{"formula": "amorphous SiO2 with 4.1 OH per nm²", "case": "band of the bend of OH bonded to Si (mixed with the rock of CH3 bonded to C; rock of CH2 bonded to C and N; the higher in wavenumber of 2 such; 2 modes per cell) at the reacting site after the step O-H* + SiMe3(NEt2) → O-SiMe2(NEt2)* + CH4, 1.5 nm² cell", "xc": "r2SCAN+rVV10", "remark": "such values missed their lab check in r2SCAN+rVV10; one small patch, and a learned potential made the glass; the product may have lower forms", "ω_harm (lowest mode of the band) [cm⁻¹]": 1205, "position of the band's highest-lying mode in the harmonic approximation [cm⁻¹]": 1223}